Task: estimate the rev-vdW-DF2 result for HfSnZrTiS8 in P2/m, monoclinic (remark: doubtful: it includes the strain energy of another functional's geometry).
Answer: enthalpy of mixing ΔH_mix from the P2/m end members Hf2ZrTiS8 and Sn2ZrTiS8 -5.488 meV/atom